PET-OMat-S (machine-learned potential) run on B2Mo5Si (Fmmm, no. 69), germanium on the silicon site, on 1 of 4 sublattice sites finished: substitution energy = 0.90 eV
MACE-MPA-0 (machine-learned potential) run on iron tetraboride (Pnnm, no. 58), manganese on the iron site, on 1 of 8 sublattice sites finished: substitution energy = -0.65 eV
DFT-r2SCAN run on β-mercury(II) sulfide (F-43m, no. 216), aluminum on the mercury site, on 1 of 16 sublattice sites (remark: doubtful) finished: substitution energy = -2.15 eV
DFT-r2SCAN run on Co3NiSi8 (Pm-3m, no. 221), silver on the nickel site, on 1 of 4 sublattice sites (remark: doubtful) finished: substitution energy = 3.14 eV